Compound	Symmetry	Theory	Largest paramagnetic-state d-shell local moment at long times [μB]	Largest instantaneous d-shell magnetic moment [μB]	Quasiparticle mass enhancement
ScHfPtPd	F-43m	PBEsol+DMFT	0.012	0.771	1.005
TiAl2Si	Cmcm	PBEsol+DMFT	0.100	1.664	1.095